crystal & space group & system & theory & remark & result \\
\hline
rutile GeO2 & - & migration of the O vacancy, +2 charge state & RPA+ on r2SCAN's orbitals & not checked against measurements & activation energy for one hop over the second-shortest distance (2.68 Å) 1.71 eV \\
wurtzite-derived GeMgN2 & - & migration of the Mg vacancy, ion charge: 2, path: the easiest & r2SCAN on a learned potential's paths & - & migration energy ΔEm 0.85 eV \\
hexagonal La2O3 & - & migration of the H interstitial, +1 charge state & r2SCAN & this method missed its lab check & migration barrier in the (0 0 1) plane 0.45 eV \\
3C-CSi & - & migration of the La interstitial, +3 charge state & HSE06 & this method missed its lab check & migration energy for three-dimensional diffusion 3.28 eV \\
polar orthorhombic HfO2 & - & migration of the As interstitial, -1 charge state & HSE06 & this method missed its lab check & diffusion barrier along [1 0 0] 0.61 eV \\
YOF & - & Y migration by the vacancy mechanism, rhombohedral, charge -3 & CCSD(T) embedded in RPA+ & not checked against measurements & activation energy for one hop over the second-shortest distance (3.80 Å) 3.45 eV \\
SnO2 & P42/mnm & F migration by the vacancy mechanism, rutile, on O's site, paired with a vacancy of O, charge +1 & r2SCAN & The lowest form has the vacancy as far from the guest as the definition allows, so they may repel, and be kept together only by the definition; In r2SCAN, at the highest saddle, a mostly filled level lies 0.13 eV above the host's conduction edge, so with that method's gap the defect may not hold this charge there & migration barrier in all three dimensions 2.57 eV; highest saddle-point energy for solute jumps 2.15 eV \\
Si & - & migration of the Fe interstitial, neutral, unpaired electrons: 2 & HSE06 & - & migration barrier in all three dimensions 0.72 eV \\
cubic Dy2O3 (dysprosium oxide) & Ia-3, No. 206 & migration of the O vacancy, ion charge: -2, path: the easiest & r2SCAN on a learned potential's paths & - & migration energy ΔEm 1.03 eV \\
MgO & Fm-3m & Ca migration by the vacancy mechanism, rock-salt, on Mg's site, paired with a vacancy of Mg, charge -2 & HSE06 & - & migration barrier in all three dimensions 2.27 eV; highest saddle-point energy for solute jumps 2.27 eV \\
InP (indium phosphide) & - & migration of the Ga interstitial, +1 charge state & CCSD(T) embedded in RPA+ & The region's orbitals weren't clearly set apart from the rest in both structures, so the two regions may not be alike & migration energy for three-dimensional diffusion 1.08 eV \\
zinc-blende BN & - & migration of the P interstitial, +1 charge state & CCSD(T) embedded in RPA+ & At the highest saddle the closed shell isn't the lowest electronic state; this method missed its lab check & migration energy for three-dimensional diffusion 4.08 eV \\
corundum Al2O3 & - & migration of the Pd interstitial, neutral & RPA+ on HSE06's orbitals & r2SCAN's value in the smaller cell, where this and the later corrections are taken, differs from the larger cell's by 0.24 eV; this method missed its lab check & migration barrier in the (0 0 1) plane 1.70 eV \\
ZnTe (zinc telluride) & - & migration of the Ge interstitial, +2 charge state & r2SCAN & - & migration barrier in all three dimensions 1.29 eV \\
cubic GdKO6RaW & F-43m, No. 216 & migration of the O interstitial, ion charge: -2, path: the easiest & HSE06 on a learned potential's paths & - & migration energy ΔEm 1.25 eV \\
fluorite-type CaF2 & Fm-3m, No. 225 & migration of the Cr interstitial, +1 charge state, unpaired electrons: 5 & HSE06 & r2SCAN's barrier changed by -0.31 eV from the smaller supercell to the larger, so it may not be converged in the cell's size & migration barrier in all three dimensions 1.61 eV \\
orthorhombic F3Y & Pnma, No. 62 & migration of the Fe interstitial, +3 charge state, unpaired electrons: 5 & r2SCAN & - & migration energy barrier along the [0 1 0] direction 1.73 eV; 3D migration energy Em (upper bound) 2.20 eV \\
TiO2 & - & Al migration by the vacancy mechanism, anatase, on Ti's site, paired with a vacancy of Ti, charge -5 & CCSD(T) embedded in RPA+ & The guest and the vacancy have formal charges of one sign, so they may repel, and be kept together only by the definition; this method missed its lab check & migration barrier in the (1 0 -1) plane 2.33 eV \\
CdTe (cadmium telluride) & - & migration of the Zr interstitial, +4 charge state & RPA+ on r2SCAN's orbitals & this method missed its lab check & migration energy for three-dimensional diffusion 1.59 eV \\
β-Ga2O3 & - & migration of the O vacancy, +2 charge state & HSE06 & not checked against measurements & activation energy for one hop over the second-shortest distance (2.65 Å) 1.66 eV \\
tetragonal O3SrTi & - & migration of the Sr vacancy, -2 charge state & RPA+ on r2SCAN's orbitals & In 80 sites r2SCAN's value is 4.28 eV, so it may not be converged with the cell's size; not checked against measurements & activation energy for one hop over the second-shortest distance (3.91 Å) 4.17 eV \\
zinc-blende AsB & - & migration of the Mo interstitial, neutral & r2SCAN & In r2SCAN the search met a form with two or more host atoms on other elements' sites, 2.7 eV under the path's top; this method missed its lab check & migration energy for three-dimensional diffusion 3.54 eV \\
orthorhombic N2OSi2 & Cmc21, No. 36 & migration of the Au interstitial, +1 charge state & HSE06 & - & migration energy barrier along the [0 0 1] direction 0.54 eV \\
AlAs (aluminum arsenide) & - & vacancy-assisted diffusion of substitutional Sb on As sites, -1 charge state & HSE06 & - & migration barrier in all three dimensions 2.70 eV; highest saddle-point energy for solute jumps 2.30 eV \\